{"formula": "hexagonal CaLaAu2Sb2", "sg": "P63/mmc", "xc": "r2SCAN+rVV10", "DOS at EF with SOC [per eV per atom]": 0.34}
{"formula": "rhombohedral Hf2V3Ru", "sg": "R-3m", "xc": "r²SCAN", "per-atom electron population of the occupied Hf(5d) states": 3.1, "occupied Hf 5d band centre relative to EF [eV]": -1.45, "per-atom electron population of the occupied V(3d) states": 3.9, "occupied V 3d band centre relative to EF [eV]": -1.23, "per-atom electron population of the occupied Ru(4d) states": 7.3, "occupied Ru 4d band centre relative to EF [eV]": -2.78}
{"formula": "orthorhombic Co5RuGa6", "sg": "Cmmm", "xc": "r²SCAN", "mean Bader basin volume V_Bader of Co [Å3]": 12.0, "mean Bader basin volume V_Bader of Ru [Å3]": 16.0, "mean Bader basin volume V_Bader of Ga [Å3]": 11.3}
{"formula": "monoclinic AuZnGa2", "sg": "P21/m", "xc": "r²SCAN", "elastic constant C46 [GPa]": 7.5}
{"formula": "La5Co2Pt", "sg": "I4/mcm", "xc": "r²SCAN", "net spin moment [μ_B/atom]": 0.00}
{"formula": "Pd2AuBi", "sg": "P4/mmm", "xc": "r²SCAN", "PDOS(EF) of palladium 4d orbitals per eV per atom of Pd": 0.25, "PDOS(EF) of gold 5d orbitals per eV per atom of Au": 0.066, "PDOS(EF) of bismuth 6s orbitals per eV per atom of Bi": 0.065, "PDOS(EF) of bismuth 6p orbitals per eV per atom of Bi": 0.33}
{"formula": "CrMoO3", "sg": "R-3", "xc": "r2SCAN+U", "hole eff. mass (ab plane) [m_0]": 5.4, "c-axis hole effective mass [m_0]": 5.1}
{"formula": "tetragonal LaAgF4", "sg": "P4/mmm", "xc": "r²SCAN", "hydrostatic pressure coefficient of the energy gap [meV/GPa]": -11.2, "calculated ∂Eg/∂(ln V) [eV]": 0.81, "calculated change in the smallest direct energy gap per unit volumetric strain [eV]": 0.82, "bulk modulus (K) [GPa]": 71.9}